Simulation summary

DFT (r2SCAN) predicts that Re solute atom at an Pt lattice site, coherent TB on (111), in Pt (space group Fm-3m) (remark: this method missed its lab check; the reference site may not be converged) has a change in fault energy per 1% of sites, estimated for a dilute random solid solution of -2.6 mJ/m².